Calculated properties

With MACE-MPA-0 (machine-learned potential), we obtain for Ba3HfTi2O9 [Cmmm] a wavenumber of the lowest-lying optical phonon at the Brillouin zone centre (negative if imaginary) of -283.8 cm^-1.
Calculations on an atomically thin sheet of carbon (C) (+2% in-plane uniaxial strain perpendicular to the shortest lattice vector, other dimensions fixed) with revPBE yield a wavenumber of the lowest-lying optical phonon at the Brillouin zone centre (negative if imaginary) of 861.3 cm^-1.
Calculations on Ca<sub>2</sub>SbCl [P3m1] with PET-OMat-S (machine-learned potential) yield a wavenumber of the lowest-lying optical phonon at the Brillouin zone centre (negative if imaginary) of 62.04 cm^-1.
Calculations on ZrWS2Se2 [Pm] with GFN1-xTB (tight binding) (remark: doubtful: it relaxed to a cell whose proportions differ from the given one's by over 8%) yield a wavenumber of the lowest-lying optical phonon at the Brillouin zone centre (negative if imaginary) of 18.82 cm^-1.
With rev-vdW-DF2, we obtain for SnGeO2 [P4/nmm] (+1% uniaxial strain along [110]) a wavenumber of the lowest-lying optical phonon at the Brillouin zone centre (negative if imaginary) of -36.21 cm^-1.
With DFT-PBEsol, we obtain for ScTaO4 [P-4m2] a wavenumber of the lowest-lying optical phonon at the Brillouin zone centre (negative if imaginary) of -125.0 cm^-1, an average high-frequency dielectric constant of 6.127, a n<sub>∞</sub> (orientational average) of 2.475 and a birefringence (n<sub>e</sub> − n<sub>o</sub>) of -0.283.
Calculations on Ge<sub>6</sub>S<sub>3</sub>SeTe<sub>2</sub> [C2/m] with PET-MAD-S 1.6 (machine-learned potential) yield a wavenumber of the lowest-lying optical phonon at the Brillouin zone centre (negative if imaginary) of -143.6 cm^-1.
With AM05, we obtain for CLYC (caesium lithium yttrium chloride) a wavenumber of the lowest-lying optical phonon at the Brillouin zone centre (negative if imaginary) of 38.95 cm^-1.
Calculations on Cd<sub>2</sub>AsCl [P3m1] with PBE+D3(BJ) yield a wavenumber of the lowest-lying optical phonon at the Brillouin zone centre (negative if imaginary) of 20.61 cm^-1.
With PET-OMAD-S (machine-learned potential), we obtain for Na<sub>6</sub>PBi [P-6m2] (under biaxial strain of +1.5% in the (0001) plane) a wavenumber of the lowest-lying optical phonon at the Brillouin zone centre (negative if imaginary) of 53.50 cm^-1.
With AM05, we obtain for Cu2InGaO4 [P-3m1] a wavenumber of the lowest-lying optical phonon at the Brillouin zone centre (negative if imaginary) of 42.46 cm^-1.
Calculations on SrMnAsBi [I4/mmm] with PET-OMat-S (machine-learned potential) yield a wavenumber of the lowest-lying optical phonon at the Brillouin zone centre (negative if imaginary) of 35.04 cm^-1.
With DFT-PBEsol, we obtain for Pd<sub>5</sub>ZnSe [P4/mmm] (lattice fixed to that of Pd<sub>5</sub>CdSe) a wavenumber of the lowest-lying optical phonon at the Brillouin zone centre (negative if imaginary) of 79.06 cm^-1.
With SevenNet-l3i5 (machine-learned potential), we obtain for LaAlY<sub>2</sub>O<sub>6</sub> [P3m1] a wavenumber of the lowest-lying optical phonon at the Brillouin zone centre (negative if imaginary) of -167.2 cm^-1.
With DFT (LDA), we obtain for a sheet of MoS2 a wavenumber of the lowest-lying optical phonon at the Brillouin zone centre (negative if imaginary) of 290.1 cm^-1.
Calculations on 3R-calcium disilicide with DFT-PBE yield a wavenumber of the lowest-lying optical phonon at the Brillouin zone centre (negative if imaginary) of 165.3 cm^-1.
With PET-OMat-S (machine-learned potential), we obtain for FeTi<sub>2</sub>S<sub>3</sub>Se [Cm] a wavenumber of the lowest-lying optical phonon at the Brillouin zone centre (negative if imaginary) of 138.6 cm^-1.
With DFT-PBE, we obtain for GeSiO<sub>4</sub> [Cmmm] (under uniaxial strain of -1% in the [100] direction) a wavenumber of the lowest-lying optical phonon at the Brillouin zone centre (negative if imaginary) of 182.0 cm^-1 and an average high-frequency dielectric constant of 3.932.
Calculations on γ-titanium monohydride [P4<sub>2</sub>/mmc] (under biaxial strain of +2.4% in the (001) plane) with WC yield a wavenumber of the lowest-lying optical phonon at the Brillouin zone centre (negative if imaginary) of 199.2 cm^-1.
Calculations on Ca<sub>2</sub>MgMoO<sub>6</sub> [I4/m] with DFT-PBE yield a wavenumber of the lowest-lying optical phonon at the Brillouin zone centre (negative if imaginary) of -127.3 cm^-1, an average high-frequency dielectric constant of 4.972, a n<sub>∞</sub> (orientational average) of 2.230 and a birefringence (n<sub>e</sub> − n<sub>o</sub>) of 0.007.
Calculations on Si<sub>2</sub>CGe [P-4m2] (under biaxial strain of -1% in the (001) plane) with PBE+D3(BJ) yield a wavenumber of the lowest-lying optical phonon at the Brillouin zone centre (negative if imaginary) of 138.6 cm^-1.
With DFT-PBEsol, we obtain for CdHgS2 [P-4m2] (+2% uniaxial strain along [110], other dimensions held) a wavenumber of the lowest-lying optical phonon at the Brillouin zone centre (negative if imaginary) of 36.57 cm^-1.
With SevenNet-l3i5 (machine-learned potential), we obtain for Mg3Pb3S4Se2 [Cm] a wavenumber of the lowest-lying optical phonon at the Brillouin zone centre (negative if imaginary) of 31.07 cm^-1.
With DFT-PBEsol, we obtain for ScAlN2 [R-3m] a wavenumber of the lowest-lying optical phonon at the Brillouin zone centre (negative if imaginary) of 220.2 cm^-1.